First-principles data

[DFT-LDA] Ni4AgIn (space group #216), Au_{Ni} defect, 1-in-16 replacement (remark: not the ground state; doubtful: it includes the strain energy of another functional's geometry): substitution energy = 0.39 eV
[r2SCAN+SOC] Sc5GeS5 (space group C2/m), N substituting for S (site 2 of 3), 1 in 20 (remark: doubtful: it includes the strain energy of another functional's geometry): substitution energy = 1.54 eV
[r²SCAN] ditantalum silicide (space group #140), Sn_{Si} defect, 1-in-8 replacement: substitution energy = 3.14 eV
[SCAN+rVV10] Ca3Pd4Al4 (space group I-42m), Pt substituting for Pd, 1 in 12 (remark: doubtful: it includes the strain energy of another functional's geometry): substitution energy = -0.90 eV